{"compound": "TaW₃GeSi₇", "space_group": "P4mm, no. 99", "method": "DFT-PBEsol", "average DOS within approximately ±0.4 eV of the Fermi level [states/eV per atom]": 0.237, "arithmetic mean of the Voigt and Reuss shear moduli [GPa]": 168.0, "Young's modulus (Voigt–Reuss–Hill average) [GPa]": 400.7, "elastic tensor component C11 [GPa]": 472.4, "elastic tensor component C12 [GPa]": 54.26, "elastic tensor component C13 [GPa]": 99.95}
{"compound": "TiAg₂", "space_group": "P6/mmm, no. 191", "method": "DFT-r2SCAN", "average DOS within approximately ±0.4 eV of the Fermi level [states/eV per atom]": 0.781}
{"compound": "La₂RhPtZn₄", "space_group": "Amm2, no. 38", "method": "r²SCAN+SOC", "average DOS within approximately ±0.4 eV of the Fermi level [states/eV per atom]": 0.447}
{"compound": "CaCu₂Sb₂O₄Se₂", "space_group": "P1̄, no. 2", "method": "rVV10", "average DOS within approximately ±0.4 eV of the Fermi level [states/eV per atom]": 0.436}
{"compound": "SrPd₄Si", "space_group": "Pmma, no. 51", "system": "neutral Srᵢ defect, 24-atom supercell", "method": "r²SCAN+D3(BJ)-ATM", "average DOS within approximately ±0.4 eV of the Fermi level [states/eV per atom]": 0.385}
{"compound": "CaY₂HfAs₄", "space_group": "P2/m, no. 10", "system": "neutral V_Y defect (site 1 of 2), 32-atom supercell", "method": "DFT-r2SCAN", "average DOS within approximately ±0.4 eV of the Fermi level [states/eV per atom]": 0.287}
{"compound": "Ta₂Mo₂CN₃", "space_group": "P3m1, no. 156", "system": "W_Mo defect (next to 3 C and 3 N), x_W = 25%", "method": "rVV10", "average DOS within approximately ±0.4 eV of the Fermi level [states/eV per atom]": 0.341}
{"compound": "Ag2SnAsSe4", "space_group": "P1", "system": "neutral Se interstitial, 32-atom cell", "method": "DFT-HSE06", "remark": "doubtful: the cells may differ in a second way, such as a distortion that only some of them made, so their differences needn't come from the stated change", "average DOS within approximately ±0.4 eV of the Fermi level [states/eV per atom]": 0.186}
{"compound": "Sc₅BiTe₄", "space_group": "C2/m, no. 12", "system": "S_Te defect (site 1 of 2), 1 out of 12", "method": "DFT (LDA)", "average DOS within approximately ±0.4 eV of the Fermi level [states/eV per atom]": 0.616}
{"compound": "TiNb₂N₃", "space_group": "P6̄m2, no. 187", "system": "C_N defect (next to 6 Nb), 1 out of 12", "method": "r²SCAN+D3(BJ)-ATM+SOC", "average DOS within approximately ±0.4 eV of the Fermi level [states/eV per atom]": 0.489}
{"compound": "PtAu₂Zn", "space_group": "P4mm, no. 99", "system": "Ni_Zn defect, 1 out of 8", "method": "DFT-PBEsol", "average DOS within approximately ±0.4 eV of the Fermi level [states/eV per atom]": 0.366}
{"compound": "TaW₃S₇Te", "space_group": "P3m1, no. 156", "system": "I_S defect (site 4 of 7), 1 out of 28", "method": "r²SCAN+rVV10", "average DOS within approximately ±0.4 eV of the Fermi level [states/eV per atom]": 0.272}
{"compound": "A15 Nb₃Ir", "system": "Sn_Ir defect, 1 out of 8", "method": "DFT-r2SCAN", "average DOS within approximately ±0.4 eV of the Fermi level [states/eV per atom]": 0.751}
{"compound": "SrIr2Si2", "space_group": "I4/mmm", "system": "neutral Si-on-Ir antisite, 45-atom cell", "method": "DFT-HSE06", "average DOS within approximately ±0.4 eV of the Fermi level [states/eV per atom]": 0.270}
{"compound": "Pt4NiCuAl9", "space_group": "Cm", "system": "neutral Al vacancy (site 1 of 9), 45-atom cell", "method": "HSEsol", "average DOS within approximately ±0.4 eV of the Fermi level [states/eV per atom]": 0.359}
{"compound": "Hf₂Pt₃", "space_group": "Fmmm, no. 69", "method": "DFT-PBEsol", "average DOS within approximately ±0.4 eV of the Fermi level [states/eV per atom]": 0.463}
{"compound": "FeCoNi₂B₂", "space_group": "Cm, no. 8", "system": "Mn_Co defect, 1 out of 6", "method": "HISS", "average DOS within approximately ±0.4 eV of the Fermi level [states/eV per atom]": 0.162, "spin polarisation near the Fermi level [%]": 45.33, "net spin magnetisation per cell [μ_B]": 34.37, "maximum site-projected spin moment [μ_B]": 3.834}
{"compound": "Rh₅Pt₇", "space_group": "C2/m, no. 12", "system": "Ir_Pt defect (next to 6 Pt and 6 Rh), 1 out of 21", "method": "optB88-vdW", "average DOS within approximately ±0.4 eV of the Fermi level [states/eV per atom]": 1.584}
{"compound": "Zn13Al2", "space_group": "R-3m", "method": "MS1", "average DOS within approximately ±0.4 eV of the Fermi level [states/eV per atom]": 0.290}
{"compound": "Hf2RuGe2", "space_group": "P4/mbm", "system": "neutral Ru vacancy, 30-atom cell", "method": "rev-vdW-DF2", "average DOS within approximately ±0.4 eV of the Fermi level [states/eV per atom]": 0.381}
{"compound": "Ti₂Nb₂C₃", "space_group": "P1̄, no. 2", "method": "r²SCAN+D3(BJ)", "average DOS within approximately ±0.4 eV of the Fermi level [states/eV per atom]": 0.374}
{"compound": "Cu2HgGeSe3Te", "space_group": "Cm", "method": "HSE12s", "average DOS within approximately ±0.4 eV of the Fermi level [states/eV per atom]": 0.016}
{"compound": "Ta₄V₅WC₅", "space_group": "P3m1, no. 156", "method": "r²SCAN+D3(BJ)-ATM", "average DOS within approximately ±0.4 eV of the Fermi level [states/eV per atom]": 0.405}
{"compound": "RuNi3Si8", "space_group": "Fmmm", "system": "As substituting for Si, 1 in 16", "method": "HSEsol", "average DOS within approximately ±0.4 eV of the Fermi level [states/eV per atom]": 0.169}